First-principles data

transition-state theory on r2SCAN+rVV10 run on pristine Mo(110), tris(dimethylamino)(methyl)silane adsorbed, 1.12 nm² surface unit cell finished: Arrhenius E_a for molecular desorption at 250 °C = 1.68 eV, log10 of the attempt frequency for molecular desorption in s⁻¹ at 250 °C = 21.7, log10[k_des,mol (s⁻¹)] at 150 °C = 1.7, log10[k_des,mol (s⁻¹)] at 250 °C = 5.5, log10[k_des,mol (s⁻¹)] at 350 °C = 8.1, log10[k_des,mol (s⁻¹)] at 450 °C = 10.0
transition-state theory on optB88-vdW//r2SCAN+rVV10 run on amorphous SiO2 surface bearing 4.1 OH groups per nm², (cyclopentadienyl)trimethoxohafnium adsorbed on a full inhibitor layer of bis(dimethylamino)dimethylsilane (bound by SiMe2(NMe2)2 + H* → SiC4H12N* + C2H7N; 2.1 per nm²), less one molecule per cell,, 1.45 nm² surface unit cell (remark: not checked against measurements; one patch of a glass that a learned potential made; the reference layer relaxed to a lower form; the slab has a lower form; with estimated vibrations) finished: Arrhenius E_a for molecular desorption at 250 °C = 1.04 eV, log10[k_des,mol (s⁻¹)] at 150 °C = 5.9, log10[k_des,mol (s⁻¹)] at 250 °C = 8.3, log10[k_des,mol (s⁻¹)] at 350 °C = 9.9
transition-state theory on HSE06-D3(BJ)//r2SCAN+rVV10 run on AlN(0001) with 75% of the surface Al atoms bearing NH2 and 25% bearing NH3, (1,3-cyclohexadiene)(p-cymene)ruthenium adsorbed, 1.00 nm² surface unit cell (remark: not checked against measurements; crowded by its periodic images; the polar slab has an unscreened field) finished: Arrhenius E_a for molecular desorption at 250 °C = 0.85 eV, log10[k_des,mol (s⁻¹)] at 150 °C = 7.7, log10[k_des,mol (s⁻¹)] at 250 °C = 9.7, log10[k_des,mol (s⁻¹)] at 350 °C = 11.0, log10[k_des,mol (s⁻¹)] at 450 °C = 11.9
transition-state theory on HSE06-D3(BJ)//r2SCAN+rVV10 run on hydroxylated m-ZrO2(-111) surface (4.5 bridging OH/nm²), bis(2,4-dimethylpentadienyl)ruthenium adsorbed, 1.33 nm² surface unit cell (remark: not checked against measurements) finished: Arrhenius E_a for molecular desorption at 250 °C = 1.20 eV, log10[k_des,mol (s⁻¹)] at 150 °C = 3.2, log10[k_des,mol (s⁻¹)] at 250 °C = 6.0, log10[k_des,mol (s⁻¹)] at 350 °C = 7.9, log10[k_des,mol (s⁻¹)] at 450 °C = 9.2
transition-state theory on rev-vdW-DF2//r2SCAN+rVV10 run on amorphous Si3N4 with 4.3 NH2 and 4.3 NH per nm², bis(ethylcyclopentadienyl)ruthenium adsorbed on a full inhibitor layer of pivalic acid (bound by tBuCOOH + NH2* → C5H9O2* + NH3; 3.4 per nm²), less one molecule per cell,, 1.16 nm² cell (remark: not checked against measurements; one patch of a glass that a learned potential made; the slab has a lower form; with estimated vibrations) finished: Arrhenius E_a for molecular desorption at 250 °C = 0.63 eV, log10[k_des,mol (s⁻¹)] at 150 °C = 10.8, log10[k_des,mol (s⁻¹)] at 250 °C = 12.2
transition-state theory on optB88-vdW//r2SCAN+rVV10 run on pristine W(110), butyl(dimethylamino)dimethylsilane adsorbed, 1.13 nm² surface unit cell (remark: not checked against measurements; crowded by its periodic images) finished: Arrhenius E_a for molecular desorption at 250 °C = 1.47 eV, log10[k_des,mol (s⁻¹)] at 150 °C = 2.8, log10[k_des,mol (s⁻¹)] at 250 °C = 6.2, log10[k_des,mol (s⁻¹)] at 350 °C = 8.4, log10[k_des,mol (s⁻¹)] at 450 °C = 10.0
transition-state theory on optB88-vdW//r2SCAN+rVV10 run on bare Ru(0001), bis(ethylcyclopentadienyl)ruthenium adsorbed on a full inhibitor layer of C6H6 (bound by C6H6 → C6H6*; 2.5 per nm²), less one molecule per cell,, 1.57 nm² cell (remark: not checked against measurements; with estimated vibrations) finished: Arrhenius E_a for molecular desorption at 250 °C = 0.90 eV, log10[k_des,mol (s⁻¹)] at 150 °C = 7.5, log10[k_des,mol (s⁻¹)] at 250 °C = 9.5, log10[k_des,mol (s⁻¹)] at 350 °C = 10.9
transition-state theory on optB88-vdW//r2SCAN+rVV10 run on bare TiN(100), tricarbonyl(2,3-dimethylbutadiene)ruthenium adsorbed on a full inhibitor layer of bis(dimethylamino)dimethylsilane (bound by SiMe2(NMe2)2 → SiC4H12N* + C2H6N*; 1.1 per nm²), 1.78 nm² cell (remark: not checked against measurements; with estimated vibrations) finished: Arrhenius E_a for molecular desorption at 250 °C = 0.93 eV, log10[k_des,mol (s⁻¹)] at 150 °C = 9.3, log10[k_des,mol (s⁻¹)] at 250 °C = 11.5, log10[k_des,mol (s⁻¹)] at 350 °C = 12.9